Computed values

| crystal | system | theory | σ_n at ε = 30% [GPa] | σ_n at ε = 33% [GPa] |
|---|---|---|---|---|
| a perfect crystal of fcc Cu | pulled normal to (22-1) at 0 K with the lateral lattice held and no shear, in its smallest cell, which allows no slip, tension positive | RPBE | 17.0 | 16.4 |